DFT results

compound, case, functional, remark, activation energy relative to the separately adsorbed reactants [eV]
the reaction CH3CH* + O* → CH3C* + OH* on Ir(100), -, r2SCAN+rVV10//rev-vdW-DF2, the same calculation in rev-vdW-DF2 missed its lab check; a lower minimum lies just before the saddle, 0.41
reaction Ru(dmpd)2* + O* → Ru(CH3C(CH2)CHC(CH2)CH2)(dmpd)* + OH* on Ru(10-15) precovered with 5.9 O per nm², "1.69 nm² cell, dmpd: 2,4-dimethylpentadienyl", rev-vdW-DF2, "this method missed its lab check on clean surfaces' barriers; the layer rearranges into a higher form than its reference, and a lower one may exist; the search may have missed a lower arrangement of the layer", 1.36